DFT results

crystal  symmetry  method  result
AgMnZr2  P4/mmm  DFT-r2SCAN  zirconium 4d density of states at the Fermi energy per eV per zirconium atom 0.85; manganese 3d density of states at the Fermi energy per eV per manganese atom 0.27; silver 4d density of states at the Fermi energy per eV per silver atom 0.053
Cr3O24Ta8  Pmm2  r²SCAN+U  chromium 3d density of states at the Fermi energy per eV per chromium atom 0.15; tantalum 5d density of states at the Fermi energy per eV per tantalum atom 0.085; oxygen 2p density of states at the Fermi energy per eV per oxygen atom 0.008
F3O2Pd2  C2/c  DFT-r2SCAN  palladium 4d density of states at the Fermi energy per eV per palladium atom 0.35; oxygen 2p density of states at the Fermi energy per eV per oxygen atom 0.11; fluorine 2p density of states at the Fermi energy per eV per fluorine atom 0.083
Ba4Bi3MnO12  Im-3m  DFT-r2SCAN  barium 5d density of states at the Fermi energy per eV per barium atom 0.001; bismuth 6s density of states at the Fermi energy per eV per bismuth atom 0.074; bismuth 6p density of states at the Fermi energy per eV per bismuth atom 0.018; manganese 3d density of states at the Fermi energy per eV per manganese atom 0.061; oxygen 2p density of states at the Fermi energy per eV per oxygen atom 0.044
Fe2SnY6  Immm  DFT-r2SCAN  yttrium 4d density of states at the Fermi energy per eV per yttrium atom 0.72; iron 3d density of states at the Fermi energy per eV per iron atom 0.62; tin 5s density of states at the Fermi energy per eV per tin atom 0.017; tin 5p density of states at the Fermi energy per eV per tin atom 0.19
CeInPt4  F-43m  DFT-r2SCAN  cerium 5d density of states at the Fermi energy per eV per cerium atom 0.39; cerium 4f density of states at the Fermi energy per eV per cerium atom 2.02; platinum 5d density of states at the Fermi energy per eV per platinum atom 0.29; indium 5s density of states at the Fermi energy per eV per indium atom 0.014; indium 5p density of states at the Fermi energy per eV per indium atom 0.78
fluorite-type H2Lu  -  DFT-r2SCAN  lutetium 5d density of states at the Fermi energy per eV per lutetium atom 0.51; lutetium 4f density of states at the Fermi energy per eV per lutetium atom 0.003; hydrogen 1s density of states at the Fermi energy per eV per hydrogen atom 0.006
HfTiZnZr  P4mm  DFT-r2SCAN  hafnium 5d density of states at the Fermi energy per eV per hafnium atom 0.58; zirconium 4d density of states at the Fermi energy per eV per zirconium atom 1.14; titanium 3d density of states at the Fermi energy per eV per titanium atom 1.33; zinc 3d density of states at the Fermi energy per eV per zinc atom 0.015
Al2Ni9Ru  P4/mmm  DFT-r2SCAN  nickel 3d density of states at the Fermi energy per eV per nickel atom 0.78; ruthenium 4d density of states at the Fermi energy per eV per ruthenium atom 0.58; aluminum 3p density of states at the Fermi energy per eV per aluminum atom 0.17
BaPd3  R-3m  DFT-r2SCAN  barium 5d density of states at the Fermi energy per eV per barium atom 0.16; palladium 4d density of states at the Fermi energy per eV per palladium atom 0.90
AlPtSm  Pnma  DFT-r2SCAN  samarium 5d density of states at the Fermi energy per eV per samarium atom 0.75; platinum 5d density of states at the Fermi energy per eV per platinum atom 0.17; aluminum 3p density of states at the Fermi energy per eV per aluminum atom 0.49
As2I3PPb6  C2/m  r²SCAN+rVV10  lead 6s density of states at the Fermi energy per eV per lead atom 0.003; lead 6p density of states at the Fermi energy per eV per lead atom 0.027; arsenic 4s density of states at the Fermi energy per eV per arsenic atom 0.012; arsenic 4p density of states at the Fermi energy per eV per arsenic atom 0.025; phosphorus 3p density of states at the Fermi energy per eV per phosphorus atom 0.024; iodine 5p density of states at the Fermi energy per eV per iodine atom 0.002
K4MnTe8Y3  R-3m  r²SCAN+rVV10  yttrium 4d density of states at the Fermi energy per eV per yttrium atom 0.059; manganese 3d density of states at the Fermi energy per eV per manganese atom 0.40; tellurium 5s density of states at the Fermi energy per eV per tellurium atom 0.005; tellurium 5p density of states at the Fermi energy per eV per tellurium atom 0.37
Y3Cu2Si3  Cmcm  DFT-r2SCAN  yttrium 4d density of states at the Fermi energy per eV per yttrium atom 1.04; copper 3d density of states at the Fermi energy per eV per copper atom 0.10; silicon 3p density of states at the Fermi energy per eV per silicon atom 0.19
NbTiZr2  Fm-3m  DFT-r2SCAN  zirconium 4d density of states at the Fermi energy per eV per zirconium atom 0.86; titanium 3d density of states at the Fermi energy per eV per titanium atom 0.78; niobium 4d density of states at the Fermi energy per eV per niobium atom 0.89
Cu8Au2Si  C2/m  DFT-r2SCAN  copper 3d density of states at the Fermi energy per eV per copper atom 0.11; gold 5d density of states at the Fermi energy per eV per gold atom 0.087; silicon 3p density of states at the Fermi energy per eV per silicon atom 0.55
Al2MgPt  Cmcm  DFT-r2SCAN  platinum 5d density of states at the Fermi energy per eV per platinum atom 0.16; aluminum 3p density of states at the Fermi energy per eV per aluminum atom 0.39
CoGa10La3  Pmmm  DFT-r2SCAN  lanthanum 5d density of states at the Fermi energy per eV per lanthanum atom 0.53; lanthanum 4f density of states at the Fermi energy per eV per lanthanum atom 0.066; cobalt 3d density of states at the Fermi energy per eV per cobalt atom 0.72; gallium 4s density of states at the Fermi energy per eV per gallium atom 0.016; gallium 4p density of states at the Fermi energy per eV per gallium atom 0.19
AgSeTe2  I4/mmm  r²SCAN+rVV10  silver 4d density of states at the Fermi energy per eV per silver atom 0.14; tellurium 5s density of states at the Fermi energy per eV per tellurium atom 0.024; tellurium 5p density of states at the Fermi energy per eV per tellurium atom 0.58; selenium 4p density of states at the Fermi energy per eV per selenium atom 0.46
Zr5In3Ga  P63/mcm  DFT-r2SCAN  zirconium 4d density of states at the Fermi energy per eV per zirconium atom 0.94; indium 5s density of states at the Fermi energy per eV per indium atom 0.021; indium 5p density of states at the Fermi energy per eV per indium atom 0.36; gallium 4s density of states at the Fermi energy per eV per gallium atom 0.006; gallium 4p density of states at the Fermi energy per eV per gallium atom 0.15
CuNi4Si  C2/m  DFT-r2SCAN  nickel 3d density of states at the Fermi energy per eV per nickel atom 0.70; copper 3d density of states at the Fermi energy per eV per copper atom 0.20; silicon 3p density of states at the Fermi energy per eV per silicon atom 0.22
MgPt5Te  P4/mmm  DFT-r2SCAN  platinum 5d density of states at the Fermi energy per eV per platinum atom 0.19; tellurium 5s density of states at the Fermi energy per eV per tellurium atom 0.027; tellurium 5p density of states at the Fermi energy per eV per tellurium atom 0.067
CHf4N3  R-3m  DFT-r2SCAN  hafnium 5d density of states at the Fermi energy per eV per hafnium atom 0.41; carbon 2p density of states at the Fermi energy per eV per carbon atom 0.090; nitrogen 2p density of states at the Fermi energy per eV per nitrogen atom 0.10
Ag3BaSr2  P4/mmm  DFT-r2SCAN  barium 5d density of states at the Fermi energy per eV per barium atom 1.22; strontium 4d density of states at the Fermi energy per eV per strontium atom 1.00; silver 4d density of states at the Fermi energy per eV per silver atom 0.032